Computed values

HSE06 on r2SCAN geometries predicts that a Zn atom (bonded to 4 O; to 5 O without the defect; 2.56 Å from the defect) at an O vacancy holding one H (charge -1; as H on metal; the missing O was bonded to 1 In and 3 Zn; nearest metals Zn at 1.7 Å, Zn at 1.9 Å, Zn at 2.6 Å, In at 3.1 Å and Ga at 3.3 Å) in a-InGaZnO$_{4}$ (remark: such values missed their lab check; a learned potential made the glass; metals trap two of the electrons, and in HSE06 such forms are almost never as stable as charge +1; the sign means little, as η is near 1) has a ⁶⁷Zn quadrupolar coupling constant C_Q of -25.0 MHz.